formula	space group	functional	remark	calculated band gap [eV]
La₂Ta₂O₇Cl₂	C2/m	hybrid DFT (HSE06)	-	4.54
Li₄Zn₂InSbS₈	P2	hybrid DFT (HSE06)	-	2.15
Ti₂₄S₂₅	C2	DFT (r2SCAN)	-	0.00
Ba3PtZrS6	Cc	DFT (r2SCAN)	-	1.68
Al2WO6	P321	r2SCAN+U	-	3.17
Cd₂SbN₃	Cmc2₁	hybrid DFT (HSE06)	-	0.90
Ti₃Te₂O₁₂	R-3	hybrid DFT (HSE06)	-	4.63
Ba₇PtTi₃₂O₇₂	Amm2	hybrid DFT (HSE06)	-	3.35
AgCu₂NbTe₄	P-42m	hybrid DFT (HSE06)	-	1.44
CsSc₆Ta₆Ge₃C₆Cl₆	P-62m	DFT (r2SCAN)	-	0.00
TlCrGeSeS₃	P2₁/m	DFT (r2SCAN)	-	0.18
BaNiP	P63/mmc	DFT (r2SCAN)	-	0.00
MgFePd₂	I4/mmm	DFT (r2SCAN)	-	0.00
Li₁₇In₂₁O₄₀	Cm	hybrid DFT (HSE06)	-	3.15
Li₄MgN₂	R-3m	DFT (r2SCAN)	-	2.64
CsTbTeCl₂	Pnma	HSEsol	4f levels left out	2.64
CsNi₂Cu₂As₂	R-3m	DFT (r2SCAN)	-	0.00
EuW18S35	P3m1	hybrid DFT (HSE06)	-	0.65
W2GaGeSi2	Aem2	DFT (r2SCAN)	-	0.00
NaSr₄SnSe₂S₂	P-42m	hybrid DFT (HSE06)	-	0.00
Mg₃W₂Mo₂N₈H₂	P-3m1	hybrid DFT (HSE06)	-	0.94
KNa₅As₂	Immm	hybrid DFT (HSE06)	-	0.31
Be5TiN4	Pmma	DFT (r2SCAN)	-	1.15
Ca₄HfO₄	P4/nmm	DFT (r2SCAN)	-	0.00